LAK on r2SCAN geometries run on amorphous gallium-zinc oxide (5:1 Ga:Zn), H atom (neighbours Ga at 1.57 Å (which has 4 O); nearest O at 2.45 and 2.49 Å) at an O vacancy with one H 2.9 Å away (charge 0; as H on metal; the missing O was bonded to 3 Ga; the metals nearest to the vacant site are Ga at 1.7 Å, Ga at 1.8 Å, Ga at 2.2 Å, Ga at 3.4 Å and Ga at 3.4 Å) (remark: not checked against measurements; a learned potential made the glass; this form is never the stable one in HSE06) finished: Fermi contact term of the ¹H hyperfine interaction = 12.1 MHz, smallest-magnitude principal value of the ¹H hyperfine tensor = 11.0 MHz, principal ¹H hyperfine coupling constant of intermediate magnitude = 11.0 MHz, largest-magnitude principal value of the ¹H hyperfine tensor = 14.3 MHz
r2SCAN meta-GGA run on low-density a-InGaZnO4 model with ρ = 5.24 g·cm⁻³, H atom (neighbours Ga at 1.62 Å (which has 3 O), Zn at 1.81 Å (3 O); nearest O at 2.68 and 2.83 Å) at an O vacancy holding one H (charge 0; as H on metal; the missing O was bonded to 2 Ga and 1 Zn; nearest metals Zn at 1.8 Å, Ga at 2.0 Å, Ga at 2.8 Å, Ga at 3.7 Å and Ga at 4.0 Å) (remark: not checked against measurements; a learned potential made the glass; this form is never the stable one in HSE06) finished: Fermi contact term of the ¹H hyperfine interaction = 6.4 MHz, smallest-magnitude principal value of the ¹H hyperfine tensor = 5.4 MHz, principal ¹H hyperfine coupling constant of intermediate magnitude = 5.6 MHz, largest-magnitude principal value of the ¹H hyperfine tensor = 8.2 MHz